Computed values

According to ωB97M-V//ωB97X-D3(BJ), the gas-phase reaction ZrF₄ + HBr → ZrBrF₃ + HF has a Eckart tunneling factor at the highest transition state (100 °C) of 1, a Eckart tunneling factor at the highest transition state (200 °C) of 1, a Eckart tunneling factor at the highest transition state (300 °C) of 1 and a Eckart tunneling factor at the highest transition state (400 °C) of 1. At the ωB97M-V//ωB97X-D3(BJ) level, the reaction of IrF<sub>6</sub> with CH<sub>3</sub>SH to form Ir(CH<sub>3</sub>S)F<sub>5</sub> and HF in the gas phase shows a Eckart tunneling factor at the highest transition state (100 °C, quartet path) of 1, a Eckart tunneling factor at the highest transition state (200 °C, quartet path) of 1, a Eckart tunneling factor at the highest transition state (300 °C, quartet path) of 1 and a Eckart tunneling factor at the highest transition state (400 °C, quartet path) of 1. At the ωB97M-V//ωB97X-D3(BJ) level, the gas-phase protolysis SiH3N(CH3)2 + (CH3)2NNH2 → SiH2(N(CH3)2)(NHN(CH3)2) + H2 shows a Eckart tunneling factor at the highest transition state (100 °C) of 5.1, a Eckart tunneling factor at the highest transition state (200 °C) of 2.4, a Eckart tunneling factor at the highest transition state (300 °C) of 1.8 and a Eckart tunneling factor at the highest transition state (400 °C) of 1.5. At the ωB97M-V//ωB97X-D3(BJ) level, the gas-phase ligand exchange Ta(N(CH3)2)5 + AlH(CH3)2 → TaH(N(CH3)2)4 + Al(N(CH3)2)(CH3)2 shows a Eckart tunneling factor at the highest transition state (100 °C) of 1, a Eckart tunneling factor at the highest transition state (200 °C) of 1, a Eckart tunneling factor at the highest transition state (300 °C) of 1 and a Eckart tunneling factor at the highest transition state (400 °C) of 1. At the ωB97M-V//ωB97X-D3(BJ) level, the gas-phase protolysis MoF5 + CH3CH(CH3)OH → Mo(CH3CH(CH3)O)F4 + HF shows a Eckart tunneling factor at the highest transition state (100 °C) of 1, a Eckart tunneling factor at the highest transition state (200 °C) of 1, a Eckart tunneling factor at the highest transition state (300 °C) of 1 and a Eckart tunneling factor at the highest transition state (400 °C) of 1. According to ωB97M-V//ωB97X-D3(BJ), the gas-phase protolysis Al(CH3CH(CH3)O)(CH3)2 + CH3C(O)OH → Al(CH3CH(CH3)O)(CH3C(O)O)(CH3) + CH4 has a Eckart tunneling factor at the highest transition state (100 °C) of 1, a Eckart tunneling factor at the highest transition state (200 °C) of 1, a Eckart tunneling factor at the highest transition state (300 °C) of 1 and a Eckart tunneling factor at the highest transition state (400 °C) of 1. At the ωB97M-V//ωB97X-D3(BJ) level, the formation of SiF<sub>3</sub>SiF<sub>3</sub> from SiF<sub>4</sub> and SiF<sub>2</sub> via gas-phase insertion shows a Eckart tunneling factor at the highest transition state (100 °C) of 1, a Eckart tunneling factor at the highest transition state (200 °C) of 1, a Eckart tunneling factor at the highest transition state (300 °C) of 1 and a Eckart tunneling factor at the highest transition state (400 °C) of 1. At the ωB97M-V//ωB97X-D3(BJ) level, the reaction of Ta(CH<sub>3</sub>)<sub>3</sub>(NH<sub>2</sub>)Cl with NH<sub>3</sub> to form Ta(CH<sub>3</sub>)<sub>3</sub>(NH<sub>2</sub>)<sub>2</sub> and HCl in the gas phase shows a Eckart tunneling factor at the highest transition state (100 °C) of 1, a Eckart tunneling factor at the highest transition state (200 °C) of 1, a Eckart tunneling factor at the highest transition state (300 °C) of 1 and a Eckart tunneling factor at the highest transition state (400 °C) of 1. At the ωB97M-V//ωB97X-D3(BJ) level, the gas-phase protolysis TaHCp2Cl2 + HCl → TaCp2Cl3 + H2 shows a Eckart tunneling factor at the highest transition state (100 °C) of 1.1, a Eckart tunneling factor at the highest transition state (200 °C) of 1, a Eckart tunneling factor at the highest transition state (300 °C) of 1 and a Eckart tunneling factor at the highest transition state (400 °C) of 1. At the ωB97M-V//ωB97X-D3(BJ) level, the gas-phase abstraction Co(acac)2 + Cl → Co(CH3C(O)CHC(CH2)O)(acac) + HCl (acac: acetylacetonate) shows a Eckart tunneling factor at the highest transition state (100 °C) of 1, a Eckart tunneling factor at the highest transition state (200 °C) of 1, a Eckart tunneling factor at the highest transition state (300 °C) of 1 and a Eckart tunneling factor at the highest transition state (400 °C) of 1. According to ωB97M-V//ωB97X-D3(BJ), the gas-phase protolysis ReF6 + N2H4 → Re(NH2NH)F5 + HF has a Eckart tunneling factor at the highest transition state (100 °C) of 1.7, a Eckart tunneling factor at the highest transition state (200 °C) of 1.4, a Eckart tunneling factor at the highest transition state (300 °C) of 1.3 and a Eckart tunneling factor at the highest transition state (400 °C) of 1.2. At the ωB97M-V//ωB97X-D3(BJ) level, the gas-phase ligand exchange InF3 + SiCl(CH3)3 → InClF2 + SiF(CH3)3 shows a Eckart tunneling factor at the highest transition state (100 °C) of 1, a Eckart tunneling factor at the highest transition state (200 °C) of 1, a Eckart tunneling factor at the highest transition state (300 °C) of 1 and a Eckart tunneling factor at the highest transition state (400 °C) of 1. According to ωB97M-V//ωB97X-D3(BJ), the gas-phase abstraction Al(CH3CH(CH3)O)(CH3)2 + CF3 → Al(CH3CH(CH3)O)(CH2)(CH3) + CHF3 has a Eckart tunneling factor at the highest transition state (100 °C) of 6, a Eckart tunneling factor at the highest transition state (200 °C) of 3, a Eckart tunneling factor at the highest transition state (300 °C) of 2.2 and a Eckart tunneling factor at the highest transition state (400 °C) of 1.8. According to ωB97M-V//ωB97X-D3(BJ), the gas-phase formation of IrH(acac)(SH)(CO)<sub>2</sub> from Ir(acac)(CO)<sub>2</sub> and H<sub>2</sub>S via oxidative addition (acac: acetylacetonate) has a Eckart tunneling factor at the highest transition state (100 °C) of 1.2, a Eckart tunneling factor at the highest transition state (200 °C) of 1.1, a Eckart tunneling factor at the highest transition state (300 °C) of 1.1 and a Eckart tunneling factor at the highest transition state (400 °C) of 1.1. At the ωB97M-V//ωB97X-D3(BJ) level, the vapor-phase reaction of the amidinate Rh(Me-amd)(CO)<sub>2</sub> with H<sub>2</sub>O yielding RhH(Me-amd)(OH)(CO)<sub>2</sub> (Me-amd: N,N'-dimethylacetamidinate) shows a Eckart tunneling factor at the highest transition state (100 °C) of 3.1, a Eckart tunneling factor at the highest transition state (200 °C) of 1.9, a Eckart tunneling factor at the highest transition state (300 °C) of 1.5 and a Eckart tunneling factor at the highest transition state (400 °C) of 1.4. According to ωB97M-V//ωB97X-D3(BJ), the gas-phase protolysis BCl2OCH3 + CH3OH → BCl(OCH3)2 + HCl has a Eckart tunneling factor at the highest transition state (100 °C) of 1.3, a Eckart tunneling factor at the highest transition state (200 °C) of 1.2, a Eckart tunneling factor at the highest transition state (300 °C) of 1.1 and a Eckart tunneling factor at the highest transition state (400 °C) of 1.1.